compound	space group	system	lab value	theory	remark	result
carborundum	P-6m2	-0.5% axial strain in the [11-20] direction	SiC (6H, P63mc): thermal conductivity 4.9 W/(cm K) (single crystal, in the basal plane, 300 K, n-type, N impurity 1e17 per cm3, longitudinal heat flow); unstrained SiC (4H, P63mc): thermal conductivity 345 W/(m K) (single crystal, along c, 300 K, semi-insulating); unstrained SiC (phase not stated): thermal conductivity 4.9 W/(cm K) (approximate)	r2SCAN+rVV10	-	lowest optical phonon at the zone centre (negative if imaginary) 61.88 cm⁻¹; mean lattice thermal conductivity at 300 K 82.09 W/(m K); lattice thermal conductivity across the c axis at 300 K 120.8 W/(m K); lattice thermal conductivity along the c axis at 300 K 4.734 W/(m K); mean lattice thermal conductivity at 300 K with a single isotope of each element 83.88 W/(m K)
HfPdNiGa	F-43m	-	-	PBEsol	-	density of states within about 0.2 eV of the Fermi level 0.635 states/eV per atom; mean Fermi velocity 3.991 10⁵ m/s; Drude plasma energy (mean over directions) 4.399 eV; resistivity times mean free path, ρλ (mean over directions) 10.88 10⁻¹⁶ Ω m²
BaCaSe6	Amm2	-	-	TM	-	volume 29.7 Å³/atom
Sr4Au4As3P	Imm2	(001)-plane biaxial strain: -1.5%, cell clamped out of plane	-	PBEsol	without LO-TO splitting	top optical phonon 312 cm-1
Nb11Os	Immm	-	-	r2SCAN+SOC	-	calculated band gap 0.00 eV
YPt2Zn3	Imm2	-	-	r2SCAN	-	energy of formation -0.76 eV/atom
Cd4MgS4Te	I-4m2	-	-	HISS	-	calculated band gap 1.87 eV
YBO2Se	Cmc21	-	-	r2SCAN+D3(BJ)	-	energy of formation -2.72 eV/atom
Ni5Ag3	Cmmm	-	-	r2SCAN	-	density of states within about 0.2 eV of the Fermi level 0.950 states/eV per atom; spin polarisation near the Fermi level -69.28 %; largest spin moment on one atom 0.739 μB
HfSn2Te6	P-3m1	-	-	rev-vdW-DF2	without LO-TO splitting	top optical phonon 172 cm-1
Ba2Hg3Ga	Pmm2	-	-	AM05	-	volume 27.3 Å³/atom
Na2CdSnSe4	I-4	-	-	DD-r2SCANH	-	calculated band gap 2.98 eV
KRbLaYTe2S2	P2/m	-	-	GW (G₀W₀@r2SCAN)	-	calculated band gap 3.01 eV
Ba4RhAsBrCl	P2/m	-	-	r2SCAN	-	mean distance from Br to its 6 nearest neighbours 3.513 Å; mean distance from Cl to its 6 nearest neighbours 3.413 Å
MgZn4SeTe4	R3m	-	-	PET-MAD-S 1.6 (machine-learned potential)	-	volume 28.3 Å³/atom
PdIr2Si2	P-3m1	-	-	LDA	-	energy of formation -0.56 eV/atom
Y2Cu2Ga	Cmmm	-	-	PBEsol	-	elastic Debye temperature 261.1 K
FrCsRhF5	Pmmm	-	-	HSEsol	-	calculated band gap 2.53 eV
Zn2GaAl	C2/m	-	-	HSE03	-	volume 16.2 Å³/atom
VF5	Cc	at 0.5 GPa	-	HSE06+D3(BJ)	-	calculated smallest direct gap 5.451 eV
ThCr2Si2-type SrCo2Si2	-	-	-	PBEsol	-	calculated band gap 0.00 eV
MgLa2TlN	P4/mmm	-	-	optPBE-vdW	-	calculated band gap 0.00 eV
HfTa2Al4	I4/mmm	-	-	PBEsol	-	shear modulus (Hill average) 93.72 GPa; Young's modulus (Hill average) 231.3 GPa; elastic constant C11 244.0 GPa; elastic constant C12 112.5 GPa; elastic constant C13 78.92 GPa; elastic constant C33 275.8 GPa
Cs3Ag3P2	R-3m	-	-	SCAN	doubtful: it includes the strain energy of another functional's geometry	energy of formation -0.42 eV/atom